DFT results

- Rb2PoBr6 (I4/m), Se substituting for Br (3-fold site), 1 in 24: r²SCAN net spin magnetic moment per cell 1 μB, highest spin magnetic moment among all atomic sites 0.666 μB
- Bi2In2Ca(10-10) surface (P63/mmc, hexagonal), 8.0-Å-thick slab: PET-OMAD-S (machine-learned potential) surface formation energy 0.59 J/m^2
- VPO5 (P4/nmm), sheet, 1 layer: r²SCAN reciprocal of the direction-averaged inverse hole effective mass 1.631 m0
- InPd2Sr (R-3m, rhombohedral), neutral native Sr interstitial (Sr_i), pure-element reservoirs, 32-atom supercell: r²SCAN+D3(BJ) E_form 1.06 eV
- Sn2Cu (Pnma, orthorhombic): LDA cell volume per atom 20.4 A^3/atom
- CoFeLa2O6(11-20) surface (R-3, rhombohedral), 10.9-Å-thick slab: HSE12 electron affinity 3.63 eV
- Ti2HfGeO8 (Immm, orthorhombic): GGA-PBEsol heat of formation -2.83 eV/atom
- ScBi3O6 (R-3, rhombohedral): SevenNet-0 (machine-learned potential) bulk elastic modulus 68 GPa
- Pt2ScLaGe2 (P-3m1, trigonal): PET-OMAD-S (machine-learned potential) frequency of the lowest Γ-point optical mode (negative values denote imaginary frequencies) 32.64 cm^-1
- Zn3MgS2Se2 (R3m, rhombohedral), neutral S vacancy (V_S) (next to 1 Mg and 3 Zn), periodic cell with 32 atoms: PBEsol+D3 calculated width of the largest electronic gap close to EF 1.691 eV, calculated occupied-unoccupied gap 1.691 eV
- Pd3AsSe(001) surface (C2/m, monoclinic), 12.8-Å-thick slab: LDA electronic density of states near the Fermi level (within about 0.2 eV) 0.616 states/eV per atom
- Cr2V(001) surface (I4/mmm, tetragonal), 12.9-Å-thick slab: LDA magnetic moment 0.40 μB/atom